First-principles data

At the SevenNet-l3i5 (machine-learned potential) level, N substituting for C in Mo2PtC in P-3m1 (1 in 9) shows a ΔE_sub of -0.39 eV. According to r²SCAN+D3(BJ)-ATM+SOC, Zr substituting for In in phi-AgIn2 in I4/mcm (1 in 16) (remark: doubtful: it includes the strain energy of another functional's geometry) has a ΔE_sub of -0.04 eV. At the PBEsol level, Mn replacing As (Mn_As) in NbAs in I41md (1 in every 18 substituted) (remark: doubtful) shows a ΔE_sub of 4.32 eV. According to PET-OMat-S+D3(BJ) (machine-learned potential), Na replacing Li (Na_Li) (9-fold site) in LiP in P21/c (1 in every 32 substituted) has a ΔE_sub of 0.68 eV. According to r²SCAN+SOC, Pt replacing Nb (Pt_Nb) in 211 MAX phase AlNb2C (1 in every 16 substituted) has a ΔE_sub of 2.09 eV. At the r²SCAN+SOC level, La replacing Lu (La_Lu) in CuLuSi in P63/mmc (1 in every 8 substituted) (remark: doubtful: it includes the strain energy of another functional's geometry) shows a ΔE_sub of 0.41 eV. At the r²SCAN+D3(BJ) level, O replacing N (O_N) (next to 2 In and 4 Sc) in In3Sc2YN6 in Pmmm (1 in every 12 substituted) shows a ΔE_sub of -2.44 eV. According to MACE-MPA-0 (machine-learned potential), As replacing Bi (As_Bi) in USbBi in P4/nmm (1 in every 8 substituted) has a ΔE_sub of -0.38 eV. At the r²SCAN+rVV10 level, Hg replacing Zn (Hg_Zn) in Ga2ZnRh4Mg in P4/mmm (1 in every 4 substituted) (remark: doubtful: it includes the strain energy of another functional's geometry) shows a ΔE_sub of 1.83 eV. According to MACE-MPA-0 (machine-learned potential), Ag replacing Mg (Ag_Mg) in CuIrMg4 in I422 (1 in every 32 substituted) has a ΔE_sub of 0.48 eV. At the HSE06+D3(BJ) level, In replacing Sn (In_Sn) (site 1 of 3) in PtSn3S5Te3 in Cm (1 in every 6 substituted) shows a ΔE_sub of -0.06 eV. At the HSE06 level, Fe replacing Ir (Fe_Ir) (site 1 of 3) in RhIr4La2Ge3 in C222 (1 in every 12 substituted) (remark: doubtful: it includes the strain energy of another functional's geometry) shows a ΔE_sub of 2.71 eV. According to rMS-RPBEl, Sc substituting for Zr (site 3 of 3) in Zr3SSe3Te2 in P3m1 (1 in 12) (remark: doubtful: it includes the strain energy of another functional's geometry) has a ΔE_sub of 0.04 eV. According to LDA, Al replacing As (Al_As) (next to 6 Os and 3 Zr) in OsZrAs in P31m (1 in every 9 substituted) (remark: doubtful: it includes the strain energy of another functional's geometry) has a ΔE_sub of -0.58 eV. According to rev-vdW-DF2, W substituting for Mo in V2MoSe6 in P-1 (1 in 4) (remark: doubtful: it includes the strain energy of another functional's geometry) has a ΔE_sub of 0.41 eV. At the r²SCAN+D3(BJ) level, Al replacing Zn (Al_Zn) (site 3 of 3) in Zn3Sr in C2/m (1 in every 27 substituted) shows a ΔE_sub of -0.18 eV. At the r2SCAN level, Sn replacing Bi (Sn_Bi) in BiIrS in Pca21 (1 in every 8 substituted) shows a ΔE_sub of -0.01 eV. At the PBEsol level, N replacing O (N_O) (site 3 of 3) in Ti2FeKO6 in C2/c (1 in every 24 substituted) (remark: not the ground state) shows a ΔE_sub of 4.13 eV. At the HSE06 level, Sb replacing P (Sb_P) (3-fold site) in Zn2Cu2Ca3P4 in P-3m1 (1 in every 12 substituted) shows a ΔE_sub of 0.88 eV. At the r2SCAN level, S replacing F (S_F) in elpasolite TiNaRb2F6 (1 in every 24 substituted) (remark: doubtful: the cells may differ in a second way, such as a distortion that only some of them made, so their differences needn't come from the stated change) shows a ΔE_sub of 2.59 eV. According to PBEsol, Se replacing P (Se_P) in Sc2PAs in R-3m (1 in every 13 substituted) (remark: doubtful) has a ΔE_sub of -0.92 eV. According to AM05, As replacing Sb (As_Sb) in NaKRbSb in P-3m1 (1 in every 8 substituted) (remark: doubtful: it includes the strain energy of another functional's geometry) has a ΔE_sub of 0.30 eV. According to r²SCAN+D3(BJ)+SOC, I substituting for S (site 4 of 4) in 6R-TaS2 in R3m (1 in 16) (remark: doubtful: it includes the strain energy of another functional's geometry) has a ΔE_sub of 1.26 eV. According to MACE-MPA-0 (machine-learned potential), Ir replacing In (Ir_In) (6-fold site) in In3Pt2 in P-3m1 (1 in every 18 substituted) has a ΔE_sub of 1.58 eV. According to PBEsol, Ga replacing Zn (Ga_Zn) (site 2 of 3) in Al3InZn4Sr2 in C222 (1 in every 12 substituted) has a ΔE_sub of -0.39 eV. According to LDA, Bi replacing Mg (Bi_Mg) in cubic MgO2 (1 in every 16 substituted) has a ΔE_sub of 5.33 eV. At the HSE06 level, Sn substituting for Al in Cu2AlBS4 in I-4 (1 in 4) (remark: doubtful: it includes the strain energy of another functional's geometry) shows a ΔE_sub of 3.63 eV. According to PET-OMAD-S+D3(BJ) (machine-learned potential), Cl replacing S (Cl_S) (site 2 of 4) in MoW2SnS8 in P-6m2 (1 in every 24 substituted) has a ΔE_sub of 0.98 eV. At the PBEsol+D3 level, Te replacing Cd (Te_Cd) in cubic CdS in F-43m (1 in every 16 substituted) (remark: doubtful: it includes the strain energy of another functional's geometry) shows a ΔE_sub of 2.91 eV. According to PBEsol, Ta replacing Hf (Ta_Hf) (next to 2 C and 1 N) in Hf4CN in Cmmm (1 in every 16 substituted) has a ΔE_sub of 0.24 eV. According to HSE06, Os replacing Fe (Os_Fe) in FeGe2 in I4/mcm (1 in every 8 substituted) (remark: doubtful) has a ΔE_sub of -0.79 eV. At the MACE-MPA-0 (machine-learned potential) level, P replacing S (P_S) in La6SbTe3S2 in C2/m (1 in every 6 substituted) shows a ΔE_sub of 0.75 eV.